According to RPBE//r²SCAN+rVV10, the etch step (*Si)GeF3 + F(g) → *Si• + GeF4(g) (F• breaking the last Ge-Si back bond, from the Ge side; once the site has reacted with 2 F2; Ge in place of the reacting Si atom) on mono-F-terminated Si(100)-(2×1) (one F bonded to each dimer atom) (1.18 nm^2 surface supercell) (remark: not checked against measurements; its electronic state is in doubt) has a final-state energy before desorption, relative to the separated reactants of -3.42 eV and a desorption energy of the product molecule of -0.31 eV. At the DFT-PBEsol level, the band of the O-H stretch of weakly hydrogen-bonded OH bonded to Hf and Si (one mode per cell) at the reacting site after the step Hf-O-H* + ZrCl4 → Hf-O-ZrCl3* + HCl (earlier: HfCl4 binds at O-H and loses Cl as HCl, then H2O replaces the grafted group's Cl with OH, releasing HCl (three times)) on α-cristobalite SiO2(101) with 4.9 single silanols per nm² (1.6 nm² cell) (remark: not checked against measurements; the product may have lower forms) shows an IR intensity per cell from the dynamic dipole normal to the surface of 6.9 km/mol. At the DFT-PBEsol level, tetragonal (P42/nmc) ZrO2 with Y on 3.12% of the cation sites and V on 3.12% of the cation sites (stress-free, one quasi-random Zr30YVO64 cell) (remark: not checked against measurements) shows a mean optical dielectric constant of 5.61. At the DFT (r2SCAN) level, substitutional F at the O site in a-InGaZnO with In:Ga:Zn = 1:2:1 (on a threefold-coordinated O site with Ga (1.85, 1.86 Å) and In (2.22 Å) neighbors in the pristine host) (remark: a learned potential made the glass; not checked against measurements; one site in one model; in a larger cell the conduction band may take its electrons) shows a transition level ε(+/−) measured down from the CBM of -0.80 eV. According to rev-vdW-DF2//r²SCAN+rVV10, the reaction C2H5S* + H2O → EtSH + OH* at a full inhibitor layer of ethanethiol (bound by EtSH → C2H5S* + ½ H2; 6.3 per nm²) on bare Ru(0001) (1.57 nm² cell) (remark: r2SCAN+rVV10 missed its lab check on layers' densities and losses) has a reaction energy with the products still adsorbed, referenced to the separated reactants of 0.81 eV, a reaction energy including product desorption, relative to the separated reactants of 1.06 eV and a desorption energy E_des of the gas-phase product of 0.25 eV. At the hybrid DFT (HSE06) level, the vacancy-Fe pair (V_N–Fe_Ga) in gallium(III) nitride (GaN) (charge +1, spin 5/2, about Cs symmetry, nucleus: Ga with 4 N at 1.94 to 1.96 Å, 3.19 Å from the atom with the most spin, mean of 2 alike) (remark: the isotropic part lacks core polarization) shows an A_iso(⁶⁹Ga) of 7.63 MHz and an axial hyperfine coupling constant b of ⁶⁹Ga (with A∥ = a + 2b) of 1.22 MHz. At the hybrid DFT (HSE06) level, an adatom of Li on free-standing monolayer 2H-MoS2 (remark: depends on the cell's size; such values missed their lab check) shows a transition level ε(+/0) measured from the VBM of 1.73 eV, a transition level ε(+/0) measured down from the CBM of 0.49 eV and a (+1/0) charge transition level relative to the vacuum level of -4.64 eV. According to DFT (r2SCAN), an O atom (bonded to 1 Ga and 2 Zn; 3.83 Å from the defect) at interstitial H (charge -1; as a hydroxyl; nearest metals Ga at 2.4 Å, Zn at 2.4 Å, Ga at 2.7 Å, Ga at 2.9 Å and Ga at 2.9 Å) in amorphous Ga-Zn mixed oxide with a molar Ga-to-Zn ratio of 2:1 (remark: not checked against measurements; a learned potential made the glass; metals trap two of the electrons, and in HSE06 such forms are almost never as stable as charge +1; includes a lasting rearrangement of the glass; without the cell's charged background, about 0.2 eV higher per unit of positive charge; with the core hole its sign may differ) has an initial-state contribution to the O 1s binding energy shift from the average over O atoms in the defect-free film of -0.10 eV and an O 1s BE shift (initial state only, same atom, defective minus pristine) of 0.08 eV. At the rev-vdW-DF2 level, the (102) surface of PtSi (space group Pnma) (outer planes as cut: Si/Pt/Si2/Pt at depths of 0.0/0.1/0.4/0.7 Å, axes: 5.7 × 3.6 × 6.0 Å) (remark: not checked against measurements) shows a work function of 4.95 eV. As measured, PtSi (Pnma) has a work function of 5.4 eV (approximate mid-value of reported values). At the r²SCAN+rVV10 level, a surface In atom (bonded to 5 O; 4.1 Å below the adsorbate-free surface's top heavy atom; one of 2 alike) beside the adsorbed product of the step O-H* + O-Mg(C5H5)* → (O)2Mg* + CpH (earlier: MgCp2 binds at O-H and loses Cp as CpH) on amorphous InGaZnO4 surface with OH at an areal density of 6.9 nm⁻² (surface concentration Γ = 0.86 nm⁻²) (remark: one small patch, and a learned potential made the glass; the surface is metastable, as it has a lower form; the product may have lower forms) shows a length of the shortest indium–oxygen bond of 2.09 Å and a longest In–O bond of 2.18 Å. At the a collision-limit estimate on r²SCAN-D4//PBE0-D3(BJ) level, the gas-phase reaction MgCl(OMe) → MgCl + OMe (remark: not checked against measurements) shows a log10 of the upper-bound first-order rate constant (s⁻¹) in the high-pressure limit at 200 °C of -22.1, a log10 of the upper-bound first-order rate constant (s⁻¹) in the high-pressure limit at 300 °C of -15.1 and a log10 of the upper-bound first-order rate constant (s⁻¹) in the high-pressure limit at 400 °C of -10.2. At the optB88-vdW//rev-vdW-DF2 level, cyclo[C(O)CCHCH2CCHCHCH2]* + * → cyclo[CCCH2CHCHCCH2CH]* + O* over Rh(211) (remark: not checked against measurements) shows a reaction energy E_rxn, non-interacting separate adsorbates of -0.03 eV. At the ωB97M-V//ωB97X-D3(BJ) level, the gas-phase electron-impact dissociative ionization AlCl3(PH3) + e⁻ → Cl⁺ + AlCl2(PH3) + 2e⁻ (remark: not checked against measurements) shows a 0 K thermochemical limit for the reaction of 18.27 eV. According to r²SCAN molecular dynamics, a recoiling O atom in Al2O3 (corundum structure, bonded to 4 Al, 190-atom cell at 0 K, kicked about 3° off the line of one of its bonds, towards that neighbour, 3° from pointing at a bonded neighbour, 120° from the c axis, on a line that passes 0.1 Å from the Al atom 1.9 Å ahead, one trajectory after a recoil of 42.8 eV) has a potential energy relative to the perfect crystal at 27.92 fs of 25.68 eV, a potential energy relative to the perfect crystal at 42.41 fs of 29.62 eV, a potential energy relative to the perfect crystal at 63.46 fs of 30.07 eV, a potential energy relative to the perfect crystal at 92.73 fs of 24.31 eV, a potential energy relative to the perfect crystal at 139.77 fs of 20.09 eV and a potential energy relative to the perfect crystal at 209.9 fs of 16.57 eV. According to r²SCAN on HSE06 geometries, an O substitutional on C (O_C) in zincblende silicon carbide (3C polytype, charge +1, spin 1/2, about Td symmetry, nucleus: Si with 3 C at 1.84 Å and 1 O at 2.02 Å, with the most spin, mean of 4 alike) (remark: the cell is far too small for this state) has a spin density integrated over the atom's Voronoi cell of 0.039 electrons. At the rev-vdW-DF2 level, NH on S's site in free-standing monolayer 1T-HfS2 (remark: such values missed their lab check) shows a transition level ε(2+/0) measured from the VBM of -0.82 eV, a transition level ε(2+/0) measured down from the CBM of 2.04 eV and a (+2/0) charge transition level relative to the vacuum level of -7.34 eV. According to r²SCAN+rVV10 on rescaled PBEsol geometries, brittle cleavage along a (0001) sheet of S solutes occupying Co lattice sites in cobalt (Co) (space group P63/mmc, #194) (S coverage 4.78 atoms nm⁻² or 1 per 4 primitive 1×1 cells, no net cell charge, cleavage through a 1.98 Å interlayer gap) (remark: not checked against measurements) has a Griffith work of fracture after relaxation (both fracture surfaces together) of 3.46 J/m^2. At the r²SCAN+SOC level, niobium tin carbide MAX phase (geometry optimized at the r²SCAN level) shows a (ρ₀λ)_a, constant mean free path of 9.81 ×10⁻¹⁶ Ω m², a product of bulk resistivity and electron mean free path for current along c, with constant mean free path of 18.9 ×10⁻¹⁶ Ω m² and a ρ×λ figure of merit (constant mean free path, from the isotropic average of the conductivity tensor) of 11.7 ×10⁻¹⁶ Ω m². According to harmonic transition-state theory on RPBE//rev-vdW-DF2, the reaction Mo(N(CH3)2)4* → Mo(N(CH3)2)3* + N(CH3)2* on Mo(110) precovered with 9.1 NH per nm² (cell cross-section 1.75 nm^2) (remark: the barrier may be too high, as the path starts above the reactants' lowest state; the layer rearranges into a higher form than its reference, and a lower one may exist; may be too fast, as any rise to the separated fragments isn't counted) has a log10 of the reactive sticking probability at 300 °C, assuming no blocking by the layer of -43.3. At the r²SCAN-D4//ωB97X-D3(BJ) level, the gas-phase dissociative ionization e⁻ + SiCl3(NEtMe) → SiCl3 + NEtMe⁺ (rearranged) + 2 e⁻ (remark: not checked against measurements) shows a 0 K thermochemical limit for the reaction of 9.12 eV. At the RPBE level, silicon nitride (Si3N4) (space group P63/m, #176) (β-Si3N4-type phase, compressive loading in the [10-10] direction, remaining stresses relaxed to zero) (remark: not checked against measurements) shows a first-peak true compressive stress of the perfect crystal of 28.5 GPa and a nominal compressive strain at the stress maximum of 12 %. According to PBE0-D3(BJ)//ωB97X-D3(BJ), the gas-phase electron-impact dissociative ionization e + AlCl3(C2H4) → AlCl2(C2H4)⁺ + Cl + 2e (remark: not checked against measurements) has a 0 K thermochemical limit for the reaction of 11.55 eV. At the DFT (r2SCAN) level, wz-GaN:Mg,Ti with 25% Mg and 25% Ti as percentages of all cation sites (fully relaxed, single Ga24Mg12Ti12N48 SQS, single domain) (remark: the same calculation in r2SCAN+rVV10 missed its lab check) shows a d33 of 8.0 pm/V, a d31 of -3.2 pm/V, a d15 of -2.4 pm/V and a d33,f piezo coefficient of a clamped thin film (c-axis direction) of 5.16 pm/V. According to DFT (r2SCAN), a regular O atom (as a self-trapping site) near the interface of SiO2 on Si3N4 (1.7 Å into the amorphous SiO2 from interface 2, at a site bonded to 2 Si) (remark: one site in one model; shallow levels aren't counted) has a stable charge state q for any EF in the a-Si3N4 gap of 0.00 e.